crystal  system  theory  calculated thin-slab band gap with surface states for the starting surface [eV]  position of the slab's highest filled level on the vacuum scale prior to the reaction step [eV]  lowest unoccupied eigenvalue of the slab prior to the step (E$_{vac}$ = 0) [eV]  calculated electronic gap of the thin slab model with its surface states in the TS structure [eV]  calculated thin-slab E$_g$ including surface states after reaction and desorption of any gaseous byproduct [eV]  E$_{HOMO}$ (slab, vs. vacuum, after reaction, any gas product removed) [eV]
α-cristobalite SiO$_2$(101) surface with 4.9 single silanol groups/nm²  reaction O-ZnCl* + H2O → O-Zn(OH)* + HCl (co-reactant's ligand exchange; following O-H* + ZnCl2 → O-ZnCl* + HCl; the grafted Zn is bonded to one O and one OH of the surface), in-plane supercell area of 1.63 nm²  HSE06-D3(BJ)//r2SCAN+rVV10  6.91  -8.77  -1.86  5.98  6.75  -8.39